Calculated properties

According to optB88-vdW//rev-vdW-DF2, the reaction chd* → cyclo[CH2CHCHCHCHCH]* + H* on Rh(111) precovered with 1.9 (EtCp) per nm² (1.57 nm² cell, chd: 1,3-cyclohexadiene) (remark: the same calculation in rev-vdW-DF2 missed its lab check on clean surfaces' barriers; the clean surface's cell may differ in width; the clean surface's value is doubtful) has a coverage-induced shift of the transition-state energy from its clean-surface value, both relative to the gas phase of 0.41 eV.

At the optB88-vdW//rev-vdW-DF2 level, the reaction AlH3(N(CH3)3)* → AlH3* + N(CH3)3* on Ru(0001) precovered with 2.5 acac per nm² (1.59 nm² cell, acac: acetylacetonate) (remark: the same calculation in rev-vdW-DF2 missed its lab check on clean surfaces' barriers; the barrier may be too high, as the path starts above the reactants' lowest state; only an estimate, as no saddle converged; the clean surface's cell may differ in width) shows a coverage-induced shift of the transition-state energy from its clean-surface value, both relative to the gas phase of 1.21 eV.

According to RPBE//rev-vdW-DF2, the reaction Ir(MeCp)(cod)* → Ir(cod)* + (MeCp)* on Ir(111) precovered with 5.6 NH per nm² (1.61 nm² cell, cod: 1,5-cyclooctadiene) (remark: the layer has a lower arrangement that the search missed; the search may have missed a lower arrangement of the layer; DFT didn't follow the whole path; it binds differently on the clean surface; the clean surface's value is doubtful) has a coverage-induced shift of the transition-state energy from its clean-surface value, both relative to the gas phase of 1.36 eV.

According to rev-vdW-DF2, the reaction NiCp(NO)* → Ni(Cp)* + NO* on Ni/Si-terminated NiSi(111) precovered with 1.9 (Cp) per nm² (supercell area of 1.54 nm²) (remark: this method missed its lab check on clean surfaces' barriers; the clean surface's cell may differ in width) has a coverage-induced shift of the transition-state energy from its clean-surface value, both relative to the gas phase of 0.33 eV.

According to optB88-vdW//rev-vdW-DF2, N2H4* → NH2NH* + H* on Mo(110) precovered with 2.9 (CH3)3CN/nm² (supercell area of 1.75 nm²) (remark: the same calculation in rev-vdW-DF2 missed its lab check on clean surfaces' barriers; the clean surface's cell may differ in width) has a coverage-induced shift of the transition-state energy from its clean-surface value, both relative to the gas phase of 0.47 eV.